Computed values

CaPdN [P42/mmc] by DFT-r2SCAN -> absolute value of eQV_zz/h at the nitrogen nucleus 0.704 MHz, highest ν_NQR(N) 0.558 MHz